Within r2SCAN, Cs2Al2Sb2O7 (P-3m1) (at 600 K) is found to have a lattice contribution to the thermal conductivity of 1.4 W m-1 K-1, an isotopically pure lattice thermal conductivity of 1.4 W m-1 K-1, a lattice thermal conductivity at a grain size of 100 nm of 1.2 W m-1 K-1, a lattice contribution to the thermal diffusivity of 0.72 mm²/s, a C<sub>V</sub> of 1.95 MJ/(m³ K) and a heat-capacity-weighted anharmonic linewidth (% of frequency) of 5.7.
trigonal YTiSbO<sub>6</sub> (P312) was studied in r2SCAN (remark: without LO-TO splitting), where its highest Γ-point phonon frequency equals 689 1/cm.
YBi2ScO6 (R3) was studied in r2SCAN (remark: signs depend on the cell's orientation), where its d<sub>11</sub> equals -20.7 pC/N, its d<sub>14</sub> equals -33.5 pC/N, its d<sub>15</sub> equals -153 pC/N, its d<sub>22</sub> equals -66.8 pC/N, its d<sub>31</sub> equals -13.2 pC/N and its d<sub>33</sub> equals -19.5 pC/N.
BaMo2O4(PO4)2 (P21/c) was studied in r2SCAN, where its average phonon frequency of the Ba atoms equals 85 1/cm, its average phonon frequency of the Mo atoms equals 273 1/cm, its average phonon frequency of the P atoms equals 637 1/cm and its average phonon frequency of the O atoms equals 496 1/cm.
trigonal BiAlTeO<sub>6</sub> (P312) was studied in r2SCAN, where its formation energy equals -1.83 eV atom⁻¹.
Within r2SCAN with spin–orbit coupling, electrons in Rb4CaBr6 (R-3c) is found to have a maximum PF/τ at 300 K of 2.5 ×10¹⁰ W/(m K² s), a maximum PF/τ at 600 K of 6.9 ×10¹⁰ W/(m K² s) and a maximum PF/τ at 900 K of 12 ×10¹⁰ W/(m K² s).
Mg6NiMnO8 (P4/mmm) (at 300 K) was studied in r2SCAN+U, where its third-order anharmonic force in classically sampled thermal configurations as a percent of the harmonic force equals 14 and its four-phonon percentage of the total scattering rate of heat-carrying phonons equals 5.
monoclinic TlFeSe<sub>2</sub> (thallium iron selenide) (C2/m) was studied in HSE06, where its high-frequency relative permittivity equals 8.47, its optical refractive index equals 2.91, its double refraction equals 0.335, its reflectivity below the band gap equals 0.239 and its electronic dipole polarizability equals 17.7 Å³ per formula unit.
orthorhombic Pd<sub>7</sub>Se<sub>4</sub> (palladium selenide) (P2<sub>1</sub>2<sub>1</sub>2) was studied in r2SCAN, where its electrical resistivity at 300 K equals 93.0 μΩ cm.
monoclinic BaZnB<sub>2</sub>O<sub>5</sub> (C2) was studied in r2SCAN, where its average phonon frequency of the Ba atoms equals 98 1/cm, its average phonon frequency of the Zn atoms equals 186 1/cm, its average phonon frequency of the B atoms equals 899 1/cm and its average phonon frequency of the O atoms equals 494 1/cm.
Within r2SCAN+rVV10, tetragonal MgIn<sub>2</sub>S<sub>4</sub> (magnesium indium sulfide) (I-42m) (600 K) is found to have a frequency ω at which the normalized cumulative κ<sub>L</sub> reaches 50% of 42 1/cm and a frequency ω at which the normalized cumulative κ<sub>L</sub> reaches 90% of 80 1/cm.
Within r2SCAN, tetragonal Ba<sub>2</sub>SeO<sub>5</sub> (I4mm) is found to have an average phonon frequency of the Ba atoms of 99 1/cm, an average phonon frequency of the Se atoms of 324 1/cm and an average phonon frequency of the O atoms of 408 1/cm.
Within r2SCAN with spin–orbit coupling, mobile holes (h⁺) in tetragonal Ag<sub>2</sub>CuPS<sub>4</sub> (I-4) is found to have a S (900 K, doping 1e+18 cm⁻³) of 822 μV/K, a S (900 K, doping 1e+19 cm⁻³) of 625 μV/K, a S (900 K, doping 1e+20 cm⁻³) of 427 μV/K and a S (900 K, doping 1e+21 cm⁻³) of 232 μV/K.
Within r2SCAN, tetragonal PrBi<sub>2</sub>O<sub>4</sub>Cl (P4/mmm) (remark: 4f levels left out) is found to have an energy above the convex hull of 0.0 meV per atom, a volumetric mass density of 7.72 g cm⁻³ and a spin-orbit-corrected formation energy per atom of -2.053 eV atom⁻¹.
hexagonal CrSnO<sub>2</sub> (chromium tin oxide) (P6<sub>3</sub>/mmc) (600 K) was studied in r2SCAN+U (remark: metallic, and in good metals electrons carry most of the heat; the lattice part leaves out scattering by electrons, so may be too high), where its lattice contribution to the thermal conductivity equals 11 W m-1 K-1, its isotopically pure lattice thermal conductivity equals 11 W m-1 K-1, its lattice thermal conductivity at a grain size of 100 nm equals 8.6 W m-1 K-1, its lattice contribution to the thermal diffusivity equals 3.8 mm²/s, its C<sub>V</sub> equals 2.93 MJ/(m³ K) and its heat-capacity-weighted anharmonic linewidth (% of frequency) equals 4.5.
CB electrons in orthorhombic Ca<sub>2</sub>GeO<sub>4</sub> (calcium orthogermanate) (Pnma) was studied in r2SCAN with spin–orbit coupling, where its S (300 K, doping 1e+18 cm⁻³) equals -396 μV/K, its S (300 K, doping 1e+19 cm⁻³) equals -206 μV/K and its S (300 K, doping 1e+20 cm⁻³) equals -64 μV/K.
Within r2SCAN+rVV10, monoclinic BiSbTe<sub>3</sub> (P2<sub>1</sub>/m) is found to have an average on-site IFC (Bi) of 72 N/m, an average on-site IFC (Sb) of 68 N/m and an average on-site IFC (Te) of 63 N/m.
Within r2SCAN, K3ZnH5 (I4/mcm) (remark: without LO-TO splitting) is found to have a highest Γ-point phonon frequency of 1579 1/cm.
Within r2SCAN+U, hexagonal Ba<sub>3</sub>MnTi<sub>2</sub>O<sub>9</sub> (barium manganese titanium oxide) (P6<sub>3</sub>mc) (600 K) is found to have a median phonon mean free path for heat conduction of 24 nm, a median heat-carrier speed of 3.2 km/s and a median heat-carrier lifetime of 6.5 ps.
Within r2SCAN with spin–orbit coupling, CB electrons in monoclinic La<sub>2</sub>Ta<sub>2</sub>O<sub>7</sub>F<sub>2</sub> (C2/m) is found to have a S (300 K, doping 1e+18 cm⁻³) of -675 μV/K, a S (300 K, doping 1e+19 cm⁻³) of -477 μV/K, a S (300 K, doping 1e+20 cm⁻³) of -286 μV/K and a S (300 K, doping 1e+21 cm⁻³) of -113 μV/K.
monoclinic Ca<sub>2</sub>NbMoO<sub>6</sub> (calcium niobium molybdenum oxide) (C2/m) was studied in r2SCAN+U (remark: without LO-TO splitting), where its highest Γ-point phonon frequency equals 792 1/cm.
monoclinic La<sub>2</sub>N<sub>2</sub>S (C2/c) was studied in r2SCAN, where its rate of change of the top mode's frequency with pressure equals 6.4 cm-1/GPa, its mode Grüneisen parameter γ(ω<sub>max</sub>) equals 0.54, its minimum of −∂ln ω<sub>i</sub>/∂ln V over modes with ω<sub>i</sub> ≥ 50 cm-1 equals 0.54 and its volumetric elastic modulus equals 90 GPa.
CB electrons in monoclinic Y(NO<sub>3</sub>)<sub>3</sub> (yttrium nitrate) (P2<sub>1</sub>/c) was studied in r2SCAN with spin–orbit coupling, where its maximum PF/τ at 300 K equals 4.6 ×10¹⁰ W/(m K² s), its maximum PF/τ at 600 K equals 6.5 ×10¹⁰ W/(m K² s) and its maximum PF/τ at 900 K equals 6.6 ×10¹⁰ W/(m K² s).
Within r2SCAN+U and HSE06, orthorhombic MnCrSb<sub>2</sub>O<sub>8</sub> (Cmmm) is found to have a static dielectric constant ε<sub>0</sub> of 10.6.